First-principles data

We ran DFT-PBEsol on YBiO<sub>4</sub> (yttrium bismuth oxide) in I4<sub>1</sub>/amd (ε<sub>biax</sub> = -2.4% in the (001) plane, all other strains zero) and found that its calculated band gap is 0.9 eV. We ran DFT-HSE06 on LiICl<sub>2</sub> in P6<sub>3</sub>/mmc and found that its calculated band gap is 2.1 eV. We ran DFT-PBEsol on Co<sub>4</sub>P<sub>4</sub>Se<sub>3</sub>S in R3 ((11-20) in-plane biaxial strain of +1%) and found that its calculated band gap is 0.8 eV. When Mg<sub>7</sub>S<sub>2</sub>Se<sub>2</sub>Te<sub>3</sub> in R3m is calculated with DFT-PBEsol, the calculated band gap is 1.4 eV. We ran DFT-HSE06 on NbMoCu<sub>3</sub>Al<sub>3</sub> intermetallic in Pmm2 (uniaxially strained by -2.4% along [001]) and found that its calculated band gap is 0.0 eV. We ran DFT-HSE06 on Mg<sub>2</sub>Sc<sub>2</sub>Ti intermetallic in I4/mmm (+2.25% [001]/[110] shear strain) and found that its calculated band gap is 0.0 eV. We ran DFT (LDA) on Co<sub>7</sub>Pb intermetallic in I4/mmm and found that its calculated band gap is 0.0 eV. We ran DSH on Sr<sub>2</sub>ZrHfO<sub>6</sub> (strontium zirconium hafnium oxide) in C2/m and found that its calculated band gap is 6.7 eV. We ran DFT-HSE06 on Y<sub>2</sub>IrNi<sub>3</sub> intermetallic in R-3m and found that its calculated band gap is 0.0 eV. When BiTe<sub>2</sub>I<sub>4</sub> in P-1 is calculated with MN12-SX, the calculated band gap is 1.1 eV. We ran LAK on Y<sub>6</sub>LuGaO (yttrium lutetium gallium oxide) in F-43m and found that its calculated band gap is 0.0 eV. We ran DFT-r2SCAN on IrNi<sub>5</sub>CuAu intermetallic in Immm and found that its calculated band gap is 0.0 eV. We ran HSE03 on Lu<sub>4</sub>Co<sub>2</sub>NiZn intermetallic in R-3m (at the lattice parameters of Sc<sub>4</sub>Co<sub>2</sub>NiZn) and found that its calculated band gap is 0.0 eV. When AuAgK<sub>2</sub>Rb<sub>2</sub>P<sub>2</sub> in Pm ((010) in-plane biaxial strain of -0.75%) is calculated with DFT-HSE06, the calculated band gap is 1.7 eV. Experiment gives unstrained V2O5 (orthorhombic, Pmmn) an optical gap of 2.2 eV (single crystal, optical absorption edge). When β-V2O5 in P21/m (+2% biaxial strain in the (001) plane, other dimensions held) is calculated with HSE06+D3(BJ), the calculated band gap is 2.7 eV. When TaMoC2 in P-6m2 is calculated with DFT-HSE06, the calculated band gap is 0.0 eV. We ran B3LYP on brannerite-type CdV2O6 in C2/m and found that its calculated band gap is 3.8 eV. When HHgOF in Pmn21 is calculated with DFT-HSE06, the calculated band gap is 1.8 eV. When CoNi<sub>3</sub>Si<sub>8</sub> (cobalt nickel silicide) in Cmmm ((010) in-plane biaxial strain of +1.5%) is calculated with LAK, the calculated band gap is 0.0 eV. We ran PBEsol+DMFT on MoCo<sub>5</sub>Pt<sub>6</sub> intermetallic in Immm (at 2 GPa) and found that its calculated band gap is 0.0 eV. When Mg<sub>3</sub>Y<sub>4</sub>Ag intermetallic in P4/mmm ((110) in-plane biaxial strain of -1.5%) is calculated with rVV10, the calculated band gap is 0.0 eV. We ran DFT-r2SCAN on MgAg2SnSe4 in I-42m and found that its calculated band gap is 0.4 eV. We ran SCAN0 on MgAl2Se2S2 in P-4 and found that its calculated band gap is 4.9 eV. We ran HSE06+D3(BJ) on Pt<sub>3</sub>SnS<sub>4</sub>Se<sub>4</sub> in P3m1 (at 0.5 GPa) and found that its calculated band gap is 0.3 eV. When Ba<sub>2</sub>N<sub>6</sub>BrCl in Pm is calculated with HSE12s, the calculated band gap is 5.4 eV. When Zr2TeSe in P21/m is calculated with DFT-r2SCAN, the calculated band gap is 0.0 eV. We ran DFT-HSE06 on SrAg<sub>4</sub> intermetallic in I4/mmm ((100) in-plane biaxial strain of +1.6%) and found that its calculated band gap is 0.0 eV. We ran revPBE0 on Ag<sub>2</sub>Cs<sub>4</sub>PAs in Amm2 ((100) in-plane biaxial strain of -1.6%) and found that its calculated band gap is 2.4 eV. When C<sub>2</sub>H<sub>4</sub>N<sub>2</sub>O<sub>2</sub> in P2<sub>1</sub>/c is calculated with MN12-SX, the calculated band gap is 4.8 eV. When TiSCl in C2/m is calculated with r2SCAN+rVV10, the calculated band gap is 0.0 eV. When La2PdNiBi2 in P-6m2 is calculated with DFT-HSE06, the calculated band gap is 0.0 eV. We ran PBEsol+DMFT on FeCo<sub>3</sub>Pd<sub>3</sub> intermetallic in Imm2 (at 12 GPa) and found that its calculated band gap is 0.0 eV.